r²SCAN+U predicts that monoclinic Mg1 O5 Ti2 (101̄) [C2/c, no. 15] (on: cation) (remark: with the H2O and NH3 split) has an adsorption energy of H2O on a metal or metalloid ion less that of NH3 of -0.41 eV. r2SCAN gives orthorhombic Ba1 Ga1 La1 O4 (103) [P2₁2₁2₁, no. 19] (remark: with the H2O and NH3 split) an adsorption energy of H2O on a metal or metalloid ion less that of NH3 of -0.81 eV. r²SCAN+U predicts that orthorhombic Mo1 O4 Sr2 (001) [Cmce, no. 64] (on: cation) (remark: with the H2O and NH3 split) has an adsorption energy of H2O on a metal or metalloid ion less that of NH3 of -0.69 eV. r2SCAN gives rhombohedral Ba3 Ni1 O4 (112̄0) [R3̄c, no. 167] (on: cation) (remark: with the H2O and NH3 split) an adsorption energy of H2O on a metal or metalloid ion less that of NH3 of -0.93 eV.